{"compound": "Cd4Mg4Se7Te", "space_group": "Pmm2", "method": "SOGGA", "remark": "doubtful: it includes the strain energy of another functional's geometry", "formation energy [eV per atom]": -0.78}
{"compound": "orthorhombic Al₂NP", "space_group": "Pmma", "method": "HSE06+D3(BJ)", "remark": "doubtful: it includes the strain energy of another functional's geometry", "formation energy [eV per atom]": -0.70}
{"compound": "hexagonal titanium monoselenide", "space_group": "P6₃/mmc", "method": "DFT-PBEsol", "formation energy [eV per atom]": -1.20, "observed": "TiSe (phase not stated): formation enthalpy = -222 kJ/mol (298.15 K, provisional value, uncertainty 42 kJ/mol, phase homogeneity range uncertain, calorimetry)"}
{"compound": "orthorhombic Sr₄AuHg₃", "space_group": "Pmm2", "method": "DFT (LDA)", "remark": "doubtful: it includes the strain energy of another functional's geometry", "formation energy [eV per atom]": -0.61}
{"compound": "trigonal Hf₄WSe₆Te₄", "space_group": "P3m1", "method": "rev-vdW-DF2", "formation energy [eV per atom]": -0.90}
{"compound": "tetragonal CoPtAg₂Al₄", "space_group": "P4mm", "method": "MS0", "remark": "doubtful: it includes the strain energy of another functional's geometry", "formation energy [eV per atom]": -0.52}
{"compound": "monoclinic HfSnPt₂S₈", "space_group": "P2/m", "method": "DFT (LDA)", "remark": "doubtful: it relaxed to a cell whose proportions differ from the given one's by over 8%", "formation energy [eV per atom]": -0.87}
{"compound": "triclinic C₇H₇NO₃S", "space_group": "P1̄", "method": "r²SCAN+D3(BJ)", "formation energy [eV per atom]": -0.18}